r2SCAN meta-GGA gives YCuZnGa₂ (space group I4̄m2) a volume-specific absorption cross-section σ_abs/V of a small sphere in H₂O (400–700 nm) of 19 μm²/μm³ and a volume-specific absorption cross-section σ_abs/V of a small sphere in H₂O (700–1350 nm) of 6.9 μm²/μm³.